Simulation summary

Formula & Case & Theory & Remark & Initial-state O 1s binding-energy shift (relative to its element's mean in the defect-free film) [eV] & Initial-state O 1s binding-energy shift (relative to the same atom without the defect) [eV] \\
\hline
a-InGaZnO$_4$ at a low density of 5.53 g/cm³ & O atom (bonded to 2 In, 1 Ga and 1 Zn; 2.98 Å from the defect) at an O vacancy holding two H (charge 0; as two H on metals; the missing O was bonded to 1 In and 2 Ga; nearest metals Ga at 1.6 Å, In at 2.2 Å, Ga at 2.5 Å, Zn at 2.9 Å and Ga at 3.6 Å) & r²SCAN & not checked against measurements; a learned potential made the glass; with the core hole its sign may differ & 0.41 & 0.08 \\